amorphous HfO2 surface with an OH density of 6.7 nm⁻², reaction O-H* + MoO2Br2 → O-MoO2Br* + HBr, 1.19 nm² cell | optB88-vdW//r2SCAN+rVV10 (remark: r2SCAN+rVV10 missed its lab check on barriers; one patch of a glass that a learned potential made) | activation barrier (from the adsorbed state): 0.89 eV | transition-state energy (relative to the separated reactants): -0.88 eV
amorphous TiO2 with 4.1 OH per nm², reaction C5H13O2Si* + H2O → C5H14O3Si + H* at a full inhibitor layer of trimethoxy(propyl)silane (bound by Si(nPr)(OMe)3 + H* → SiC5H13O2* + CH4O; 2.0 per nm²), 1.46 nm² cell | r2SCAN+rVV10 (remark: this method missed its lab check on layers' densities and losses; one patch of a glass that a learned potential made; the reference surface relaxed to a lower form) | activation barrier (from the adsorbed state): 1.70 eV | transition-state energy (relative to the separated reactants): 0.78 eV | reaction energy (from the separated reactants to the adsorbed products): 0.10 eV | reaction energy (from the separated reactants to the separated products): 1.17 eV | desorption energy of the gaseous product: 1.07 eV
bare Ru(0001), reaction Ti(NMe2)4 → Ti(NMe2)3* + NMe2* (dissociative adsorption), 1.01 nm² cell | rev-vdW-DF2//r2SCAN+rVV10 (remark: r2SCAN+rVV10 missed its lab check on barriers) | activation barrier (from the adsorbed state): 0.76 eV | transition-state energy (relative to the separated reactants): -2.26 eV | reverse barrier: 0.16 eV | overall barrier (largest rise from any state to a later one): 0.76 eV
hydroxyl-terminated α-Al2O3(0001), 15.3 bridging OH per nm², reaction O-H* + ZnEt2 → O-ZnEt* + C2H6 (first ligand exchange), 1.37 nm² cell | ωB97M-V//r2SCAN+rVV10 (remark: r2SCAN+rVV10 missed its lab check on barriers) | activation barrier (from the adsorbed state): 0.84 eV | transition-state energy (relative to the separated reactants): -0.09 eV | reverse barrier (from the adsorbed products): 1.87 eV | overall barrier (largest rise from any state to a later one, desorption included): 0.84 eV
amorphous MoO3 with 4.1 OH/nm² (model of the native oxide on Mo), reaction [C2H5O]* + Hf(NMe2)4 → NMe2* + [C2H5O]Hf(NMe2)3 (Hf(NMe2)4 = tetrakis(dimethylamido)hafnium) at a full inhibitor layer of ethanol (bound by EtOH + OH* → C2H5O* + H2O; 3.4 per nm²), less one molecule per cell,, 1.46 nm² cell | r2SCAN+rVV10 (remark: not checked against measurements; a higher saddle may lie on the way; a structure isn't fully relaxed; from a constrained structure, not a true saddle; one patch of a glass that a learned potential made) | activation barrier (from the adsorbed state): 0.52 eV
Si(100)(2×1)-F, one F atop each dimer atom, etch step (*O)2(*SiF)SiF + F(g) → (*O)(*SiF)SiF2 + *O• (F• breaking the Si-O back bond, from the Si side; O inserted in two of its back bonds), 1.18 nm² cell | HSE06-D3(BJ)//r2SCAN+rVV10 (remark: this method missed its lab check on barriers; a barrierless path may exist; its electronic state is in doubt; semilocal DFT tends to lower or remove radicals' barriers; the saddle covers only a later part of the step) | activation barrier (from the start of the path): -0.09 eV | transition-state energy (relative to the separated reactants): -2.64 eV | overall barrier (largest rise from any state to a later one): 0.00 eV
bare GaAs (001) slab with a c(4×4)β surface reconstruction, reaction AsH3(g) → AsH2* + H* (dissociative adsorption) at the two atoms of one dimer (bare As and bare As), the dimer is the middle one of its block, 1.28 nm² cell | HSE06-D3(BJ)//r2SCAN+rVV10 (remark: r2SCAN+rVV10 missed its lab check on barriers) | activation barrier (from the adsorbed state): 1.76 eV | transition-state energy (relative to the separated reactants): 1.33 eV | overall barrier (largest rise from any state to a later one): 1.76 eV
bare TiN(100), reaction Ta(NMe2)5 → C10H29N5Ta* + H* (by C-H scission, with the H going to the surface's N; Ta(NMe2)5 = pentakis(dimethylamido)tantalum), 1.16 nm² cell | rev-vdW-DF2//r2SCAN+rVV10 (remark: r2SCAN+rVV10 missed its lab check on barriers; crowded by its periodic images) | activation barrier (from the adsorbed state): 1.03 eV | transition-state energy (relative to the separated reactants): -0.43 eV
amorphous La2Si2O7, reaction La-O + H2O → La-OH + H-O of one molecule with one La-O bond, at one 2.16 Å bond picked for a low transition state, with the attacked La bonded to 6 O, and the leaving O to 3 La at angles of 127° and 138° to the bond | PBE0-D3(BJ) on r2SCAN+rVV10 geometries (remark: barely checked against measurements; a learned potential made the glass; other bonds change too; probably about 0.2 eV too low, to judge by coupled cluster on molecules; the search is unsure in glasses with a metal; the attacked bond doesn't fully break; a higher saddle may lie on the way) | activation barrier (from the molecule's lowest state beside the bond): 0.68 eV
β-Si3N4(0001) with NH2 and NH coverages of 6.0 and 6.0 nm⁻², etch step (*N)2(*NH)Si(CH3) + H2O(g) → (*N)2Si(CH3)(OH)···*NH2 (H2O adding across the Si-N back bond (to *NH)), 1.50 nm² cell | rev-vdW-DF2//r2SCAN+rVV10 (remark: r2SCAN+rVV10 missed its lab check on barriers) | activation barrier (from the adsorbed state): 2.05 eV | transition-state energy (relative to the separated reactants): 1.59 eV | reverse barrier: 0.48 eV
otherwise H-passivated 4H-SiC(0001) surface with bilayer-high steps, reaction CH3Cl(g) → CH3* + Cl* (dissociative adsorption; CH3 goes to the C atom and Cl to the Si atom) at an atom of a step's edge and a top atom bonded to it (bare C and bare Si), 2.62 nm² cell | r2SCAN+rVV10 (remark: this method missed its lab check on barriers) | activation barrier (from the adsorbed state): 0.78 eV | transition-state energy (relative to the separated reactants): -0.06 eV | reverse barrier: 3.68 eV
bare TiC(100), reaction MoCl5 → MoCl4* + Cl*, 1.21 nm² cell | rev-vdW-DF2//r2SCAN+rVV10 (remark: r2SCAN+rVV10 missed its lab check on barriers) | activation barrier (from the adsorbed state): 1.00 eV | transition-state energy (relative to the separated reactants): -3.01 eV
amorphous HfAl2O5 network, reaction Al-O + H2O → Al-OH + H-O of one molecule with one Al-O bond, at one 1.77 Å bond picked as typical, with the attacked Al bonded to 4 O, and the leaving O to 2 Al and 1 Hf at angles of 113° and 142° to the bond | r2SCAN+rVV10 (remark: barely checked against measurements; a learned potential made the glass; other bonds change too; probably about 0.2 eV too low, to judge by coupled cluster on molecules; the search is unsure in glasses with a metal; includes the molecule's move from another atom, where it may react more easily; the attacked bond doesn't fully break; a higher saddle may lie on the way) | activation barrier (from the molecule's lowest state beside the bond): 0.88 eV
otherwise H-covered Si(001)-2×1, reaction SiH2CH3* + H* → SiH2* + CH4(g) (elimination from an adsorbed fragment; the group's CH3 leaves with the other site's H) at neighbouring atoms of two dimers in one row (Ge-SiH2CH3 and Ge-H), 2.36 nm² cell | HSE06-D3(BJ)//r2SCAN+rVV10 (remark: not checked against measurements) | activation barrier: 2.51 eV
hydroxylated monoclinic ZrO2(-111) facet bearing 4.5 bridging OH groups per square nanometer, reaction O-H* + HfCp(NMe2)3 → O-Hf(NMe2)3* + CpH (HfCp(NMe2)3 = (cyclopentadienyl)tris(dimethylamido)hafnium), 1.33 nm² cell | rev-vdW-DF2//r2SCAN+rVV10 (remark: r2SCAN+rVV10 missed its lab check on barriers; a lower, reacted state exists; includes a rearrangement of the surface; other bonds change too) | activation barrier (from the adsorbed state): 0.55 eV
OH-terminated amorphous SiO2 (4.1 OH nm⁻²), reaction O-H* + SiH2(NHtBu)2 → O-SiH(NHtBu)2* + H2 (first ligand exchange), 1.45 nm² cell | rev-vdW-DF2//r2SCAN+rVV10 (remark: r2SCAN+rVV10 missed its lab check on barriers; one patch of a glass that a learned potential made) | activation barrier (from the adsorbed state): 1.72 eV | transition-state energy (relative to the separated reactants): 0.44 eV | reverse barrier (from the adsorbed products): 2.40 eV | overall barrier (largest rise from any state to a later one, desorption included): 1.72 eV
Ti(0001) clean surface, reaction MoO2Cl2 → MoO2Cl* + Cl* (dissociative adsorption), 1.19 nm² cell | RPBE//r2SCAN+rVV10 (remark: r2SCAN+rVV10 missed its lab check on barriers; a higher saddle may lie on the way; a lower path may exist; its electronic state is in doubt; other bonds change too; r2SCAN+rVV10's magnetism here may be an artefact; the saddle covers only a later part of the step) | activation barrier (from the start of the path): 0.03 eV | transition-state energy (relative to the separated reactants): -6.83 eV | reverse barrier: 0.27 eV
2×1-reconstructed Ge(001), otherwise H-terminated, reaction SnH3* → SnH* + H2(g) (elimination from an adsorbed fragment; the group's H leaves with one of its own H atoms) at the two atoms of one dimer (Ge-SnH3 and Ge-H), 2.56 nm² cell | r2SCAN+rVV10 (remark: not checked against measurements; a higher saddle may lie on the way; a lower path may exist; the surface rearranged as it relaxed) | activation barrier: 1.37 eV | reverse barrier (from the adsorbed products): 0.88 eV
hydroxylated wurtzite ZnO(0001), with 5.6 bridging OH per nm², reaction O-H* + MoO2Cl2 → O-MoO2Cl* + HCl (first ligand exchange), 1.08 nm² cell | ωB97M-V//r2SCAN+rVV10 (remark: r2SCAN+rVV10 missed its lab check on barriers; a higher saddle may lie on the way; a more strongly bound state lies off this path; other bonds change too; the polar slab has an unscreened field) | activation barrier (from the adsorbed state): 1.54 eV | overall barrier (largest rise from any state to a later one, desorption included): 1.54 eV
clean Mo(110) surface, reaction HBpin → B(pin)* + H* (HBpin = pinacolborane), 1.12 nm² cell | r2SCAN+rVV10 (remark: this method missed its lab check on barriers) | activation barrier (from the adsorbed state): 0.07 eV | transition-state energy (relative to the separated reactants): -2.05 eV
otherwise H-covered Ge(110), reaction CH3* + H* → CH4(g) (recombinative desorption) at two bonded surface atoms (Ge-CH3 and Sn-H), 1.36 nm² cell | HSE06-D3(BJ)//r2SCAN+rVV10 with a ωB97M-V cluster correction (remark: r2SCAN+rVV10 missed its lab check on barriers; a higher saddle may lie on the way; the surface rearranged as it relaxed) | activation barrier: 2.43 eV | reverse barrier (from the adsorbed products): 1.88 eV
amorphous HfSiO4 network, reaction Hf-O + H2O → Hf-OH + H-O of one molecule with one Hf-O bond, at the bond with the lowest transition state found | rev-vdW-DF2 on r2SCAN+rVV10 geometries (remark: barely checked against measurements; a learned potential made the glass; probably about 0.2 eV too low, to judge by coupled cluster on molecules; the search is unsure in glasses with a metal; the molecule may have easier ways to react; the attacked bond doesn't fully break) | activation barrier (from the molecule's lowest state beside the bond): 0.44 eV
H:Ge(001)-2×1 with one C atom paired with the first atom in its dimer, reaction H* + H* → H2(g) (recombinative desorption) at neighbouring atoms of two dimers in one row (Ge-H and Ge-H), 2.56 nm² cell | HSE06-D3(BJ)//r2SCAN+rVV10 with a ωB97M-V cluster correction (remark: r2SCAN+rVV10 missed its lab check on barriers) | activation barrier: 2.25 eV | reverse barrier (from the adsorbed products): 0.56 eV
bare C54-TiSi2(001), reaction pyridine → C5H4N* + H* (by C-H scission), 1.57 nm² cell | r2SCAN+rVV10 (remark: this method missed its lab check on barriers; other bonds change too; the slab has a lower form) | activation barrier (from the adsorbed state): 0.56 eV | transition-state energy (relative to the separated reactants): -0.97 eV